DFT results

* orthorhombic Ga3Al2P5 (Imm2, no. 44), (100) face, 5.8 Å slab: LDA ionization potential 5.71 eV
* orthorhombic KP (P2_12_12_1, no. 19): PET-OMAD-S (machine-learned potential) formation enthalpy -0.44 eV/atom
* triclinic In2GaAl3As6 (P1, no. 1), Ga-site Tl (Tl_{Ga}), 1/4 substitution: HSE06 calculated largest energy gap near the Fermi level 1.369 eV, calculated energy of the lowest unoccupied state relative to the highest occupied state 1.369 eV
* hexagonal CrMo2CN2 (P-6m2, no. 187), N-site Se (Se_{N}), 1/8 substitution: HSE06 (remark: doubtful: it includes the strain energy of another functional's geometry) substitution energy E_sub -1.21 eV
* trigonal SnGe10Si (P3m1, no. 156), neutral Si vacancy (V_{Si}), 48-atom supercell: PBEsol calculated energy of the lowest unoccupied state relative to the highest occupied state 0.000 eV
* rock-salt MgSe (Fm-3m), Ni substituting for Mg, 1 in 27: PBEsol+SOC total magnetization of the cell 1.993 μB, highest spin magnetic moment among all atomic sites 1.228 μB, largest orbital moment magnitude on any atom 0.119 μB
* monoclinic Sr3IrO6 (C2/m, no. 12): HSE06 density 6.173 g/cc, average nearest-neighbor distance ⟨dNN⟩ 2.098 Å, lattice constant a 10.07 Å, length of lattice vector b 5.890 Å, c-axis lattice parameter 5.986 Å, β (conventional cell) 123.3 degrees
* LaYAl2 (P4/mmm), (110) surface, 10.3 Å film: r2SCAN density of states within about 0.2 eV of the Fermi energy 0.558 states/eV per atom
* tetragonal Ag4Cu3 (I4/mmm, no. 139), (101) face, 8.4 Å slab: r2SCAN density of states within about 0.2 eV of the Fermi energy 0.292 states/eV per atom
* monoclinic SnSSe (C2/c, no. 15), 2D form, 3 monolayers: rVV10 directionally averaged hole effective mass (harmonic mean) 2.165 m_e
* monoclinic Mg3Ni4P4 (C2/m, no. 12), neutral Mg vacancy (V_{Mg}) (6-fold site), 33-atom supercell: SOGGA density of states within about 0.4 eV of the Fermi energy 0.435 states/eV per atom
* tetragonal Fe2Pt5Ni3 (P4/mmm, no. 123), (101) face, 10.6 Å slab: HSE06 (remark: doubtful: it includes the strain energy of another functional's geometry) surface energy σ 1.77 J/m2